Computed values

Formula	Space group	Case	Functional	Formation energy [eV]
VPt14Ni	#123	H(i)^0 defect, 32-atom supercell, elemental reference states	r2SCAN	0.6